Compound, Space group, System, Method, Remark, Result
ZrCl4 (zirconium chloride), P2/c, biaxially strained by -3.6% in the (001) plane, PBE+D3(BJ), -, energy difference ΔE with respect to the unstrained lattice 6.197 meV atom⁻¹; mean in-plane stress σ_∥ (positive = tensile) -0.901 GPa
Mg6S3SeTe2, P31m, biaxially strained by -0.5% in the (0001) plane, PET-OMAD-S (machine-learned potential), -, energy difference ΔE with respect to the unstrained lattice 0.276 meV atom⁻¹; mean in-plane stress σ_∥ (positive = tensile) -0.340 GPa
YbNi2SiGe, I4mm, +2.25% shear strain between [100] and [001], PET-OMat-S (machine-learned potential), -, energy difference ΔE with respect to the unstrained lattice 1.598 meV atom⁻¹; shear stress component 1.472 GPa
Ag5I2PS4, Amm2, "+2% (001) biaxial strain, out-of-plane dimension fixed", r2SCAN+D3(BJ), -, energy difference ΔE with respect to the unstrained lattice 6.211 meV atom⁻¹; mean in-plane stress σ_∥ (positive = tensile) 2.013 GPa
In3Ga2Sb5, R3m, "+1.5% biaxial strain in the (0001) plane, other dimensions held", DFT (PBEsol), -, energy difference ΔE with respect to the unstrained lattice 4.592 meV atom⁻¹; mean in-plane stress σ_∥ (positive = tensile) 1.510 GPa
Cl6CrV, -, "2D slab, in-plane uniaxial ε = -1%, ⊥ shortest lattice translation", DFT (PBE), "doubtful: the cells may differ in a second way, such as a distortion that only some of them made, so their differences needn't come from the stated change", energy difference ΔE with respect to the unstrained lattice -3.952 meV atom⁻¹; uniaxial stress as force per unit width (positive for tension) -0.212 N/m
ordered Si0.5Ge0.25Sn0.25, Pmm2, "+3% (001) biaxial strain, out-of-plane dimension fixed", r2SCAN meta-GGA, -, energy difference ΔE with respect to the unstrained lattice 21.67 meV atom⁻¹; mean in-plane stress σ_∥ (positive = tensile) 4.480 GPa
Ge6SiSn5, P31m, +3% shear deformation between [1-100] and [11-20], DFT (PBEsol), -, energy difference ΔE with respect to the unstrained lattice 2.716 meV atom⁻¹; shear stress component 1.012 GPa
PtBi2, P31m, -1% biaxial strain in the (0001) plane, PET-MAD-S 1.6 (machine-learned potential), -, energy difference ΔE with respect to the unstrained lattice 1.259 meV atom⁻¹; mean in-plane stress σ_∥ (positive = tensile) -0.789 GPa
Br2CuLi, P-4m2, "+1.5% (001) biaxial strain, out-of-plane dimension fixed", PET-MAD-S 1.6+D3(BJ) (machine-learned potential), -, energy difference ΔE with respect to the unstrained lattice 1.510 meV atom⁻¹; mean in-plane stress σ_∥ (positive = tensile) 0.696 GPa
O4TiV, P21/m, biaxially strained by -1.5% in the (100) plane, MACE-MPA-0 (machine-learned potential), -, energy difference ΔE with respect to the unstrained lattice 3.420 meV atom⁻¹; mean in-plane stress σ_∥ (positive = tensile) -2.150 GPa
wurtzite aluminium arsenide, -, "+3% (0001) biaxial strain, out-of-plane dimension fixed", DFT (PBEsol), -, energy difference ΔE with respect to the unstrained lattice 21.27 meV atom⁻¹; mean in-plane stress σ_∥ (positive = tensile) 4.700 GPa